DFT results

Calculations on CaPb3F8 (Pm-3m) with optPBE-vdW yield an energy of formation of -2.94 eV/atom.
With r2SCAN+rVV10, we obtain for Cu2ZnSiS4 (Pc) an energy of formation of -0.74 eV/atom.
Calculations on Mg5HgS2Se2Te2 (P1, triclinic) with r2SCAN meta-GGA yield an energy of formation of -1.17 eV/atom.
Calculations on ZrV2B6 (P6/mmm) with DFT (PBEsol) yield an energy of formation of -0.81 eV/atom.
With r2SCAN meta-GGA, we obtain for Cd3HgSb4As4 (R3m, rhombohedral) an energy of formation of 0.10 eV/atom.
With MACE-MPA-0 (machine-learned potential), we obtain for Ca3Ag2Si (P4/mmm, tetragonal) an energy of formation of -0.33 eV/atom.
Calculations on Nb2CN (Cmc21, orthorhombic) with HSE06 hybrid DFT (remark: doubtful: it includes the strain energy of another functional's geometry) yield an energy of formation of -0.77 eV/atom.
With vdW-DF-cx, we obtain for Hf2Zr3N4 (P-3m1, trigonal) (remark: doubtful: it includes the strain energy of another functional's geometry) an energy of formation of -1.98 eV/atom.
Calculations on Ga3SiCN3 (Pm, monoclinic) with DFT (PBEsol) yield an energy of formation of -0.56 eV/atom.
Calculations on Cd3SnS4 (P4/mmm) with rSCAN yield an energy of formation of -0.61 eV/atom.
With HSE06 hybrid DFT, we obtain for NaZrAsO5 (C2/c, monoclinic) an energy of formation of -2.35 eV/atom.
With DFT (PBEsol), we obtain for MgY3O (Pm-3m, cubic) an energy of formation of -1.27 eV/atom.